crystal	case	theory	remark	core-level N 1s binding energy (from the vacuum level of the adsorbate-free surface, calibrated to one measured line) [eV]	core-level N 1s binding-energy shift (relative to the substrate's own line) [eV]
Si3N4 (amorphous, 4.3 NH2 + 4.3 NH per nm²)	surface N atom (bonded to 2 H and Si, and to Ga of the adsorbate; 0.8 Å below the adsorbate-free surface's top heavy atom) beside intact adsorbed GaEt3, coverage = 0.86/nm2	PBEsol ΔSCF on r2SCAN+rVV10 geometries	its lab check passed, but had no case like this; one small patch, and a learned potential made the glass; the surface is metastable, as it has a lower form	402.89	1.73